Computed values

formula; symmetry; system; method; remark; net spin moment of the cell [μB]; largest spin moment on one atom [μB]
BiTaLi2O6; R3; Hf_Ta defect, 1 of 7 replaced; r2SCAN+D3(BJ); -; 1; 0.055
Ga3InTe3S; P3m1; Vac_Ga^{0} defect (site 2 of 3), 32-site supercell; HSE06+D3(BJ); doubtful; 0.500; 0.093
InSc2YN4; P2/m; Vac_N^{0} defect (next to 2 In, 3 Sc and 1 Y), 32-site supercell; hybrid DFT (HSE06); doubtful; 0.333; 0.038
Mg3Ca4H14; P-62m; Vac_H^{0} defect (12-fold site), 63-site supercell; DFT (LDA); -; 1; 0.173